With transition-state theory on r2SCAN+rVV10, we obtain for the reaction S-S + H2O → S-OH + H-S of one molecule with one S-S bond in glassy GeS2 (one 2.06 Å target bond screened for a low TS, attacked S coordinated by 1 S and 1 Ge, leaving S coordinated by 1 S and 1 Ge at 106° to the bond) (remark: not checked against measurements; a learned potential made the glass; other bonds change too; no tunnelling or back reaction) a decadic logarithm of the kinetic prefactor in s⁻¹ with the zero-point vibrational term at 25 °C of 13.4, a log10 of the rate constant in s⁻¹ from the pre-reaction complex at 400 °C of -2.6, a log10 of the number of reactions per bond per second at 400 °C when equilibrated with the gas at 1 bar of -8.2, a decadic logarithm of the kinetic prefactor in s⁻¹ with the zero-point vibrational term at 400 °C of 13.4, a log10 of the rate constant in s⁻¹ from the pre-reaction complex at 900 °C of 4.2 and a log10 of the number of reactions per bond per second at 900 °C when equilibrated with the gas at 1 bar of -2.0.